M06-SX run on Cs2Rb2RhO4 [Cm, No. 8] finished: magnetic moment = 0.3 μB per atom
DFT (r2SCAN) run on FeIr2 (100) surface [C2/m, No. 12], 4.7 Å film (remark: not the ground state) finished: magnetic moment = 1.2 μB per atom
DFT-PBEsol run on UPtGe [Imm2], (100) surface, 6.5 Å film finished: magnetic moment = 0.8 μB per atom
DFT-PBEsol run on UAsS (100) surface [P4/nmm, No. 129], 7.6 Å film finished: magnetic moment = 0.7 μB per atom
HSEsol run on Mn2Ag2AlS6 (010) surface [C2/m, No. 12], 10.1 Å film finished: magnetic moment = 0.6 μB per atom
DFT-PBEsol run on Co2Pt5Ni3 [C2/m], (100) surface, 8.1 Å film finished: magnetic moment = 0.8 μB per atom
DFT (r2SCAN) run on MnCo4Al5 (110) surface [P4/mmm, No. 123], 8.0 Å film finished: magnetic moment = 0.5 μB per atom
hybrid DFT (HSE06) run on CrAl3 [P63/mmc] finished: magnetic moment = 0.8 μB per atom
DFT-PBEsol run on Rb2MnCu2Te4 [C2/m, No. 12] finished: magnetic moment = 0.4 μB per atom
r²SCAN+SOC run on Co3PtAl4 [Im-3m, No. 229] finished: magnetic moment = 0.2 μB per atom
HSEsol run on MnFeSi (10-10) surface [P-62m, No. 189], 5.5 Å film finished: magnetic moment = 1.9 μB per atom
DFT-PBEsol run on Fe3Pt5CoNi [Pm, No. 6] finished: magnetic moment = 1.3 μB per atom
AM05 run on MgMnPd6 (100) surface [I4mm, No. 107], 3.9 Å film finished: magnetic moment = 0.6 μB per atom
hybrid DFT (HSE06) run on iron (0001) surface [R-3m, No. 166], 7.7 Å film finished: magnetic moment = 2.9 μB per atom
DFT-PBEsol run on iron dinitride (010) surface [Pnnm, No. 58], 4.6 Å film finished: magnetic moment = 0.3 μB per atom
DFT (LDA) run on FePd2Cu, (100) film, about 8 Å thick ({110} on the underlying tetragonal axes), with Ni for the outermost Cu finished: magnetic moment = 1.0 μB per atom